rhombohedral Co3MnHf2 [R-3m]
functional: r2SCAN
net magnetic moment: 0.9 μB per atom